{"compound": "bare Ir(111)", "system": "surface Ir atom (bonded to 9 Ir, and to C of the adsorbate; 0.1 Å above the adsorbate-free surface's top heavy atom) beside intact adsorbed pyridine, coverage 0.98 per nm²", "method": "r²SCAN ΔSCF on r²SCAN+rVV10 geometries", "remark": "its lab check passed, but had no case like this", "core-level Ir 4f7/2 binding energy (from the Fermi level, calibrated to one measured line) [eV]": 60.41, "core-level Ir 4f7/2 binding-energy shift (relative to the substrate's own line) [eV]": -0.40, "initial-state part of the Ir 4f7/2 shift (relative to the substrate's own line) [eV]": -0.49, "final-state (screening) part of the Ir 4f7/2 shift (relative to the substrate's own line) [eV]": 0.09}